Within RPBE on rescaled rev-vdW-DF2 geometries, interstitial H beneath the TiN(100) surface (energetically most favourable site up to 2.15 Å into the slab, at 1.4 H atoms per square nanometre) (remark: the same calculation in rev-vdW-DF2 missed its lab check on pure metals; reference state: run without spin, though it may be magnetic) is found to have an energy relative to adsorbed H of 1.61 eV.
Within BEEF-vdW on rescaled rev-vdW-DF2 geometries, H absorbed interstitially just under the (10$\bar{1}$1) surface of Ru (least strongly bound atom of the H adlayer (15.1 nm⁻², 10 per cell), lowest-energy site at a depth of up to 2.15 Å, other adatoms remaining on the surface) (remark: the same calculation in rev-vdW-DF2 missed its lab check on pure metals) is found to have an energy relative to adsorbed H of 0.79 eV.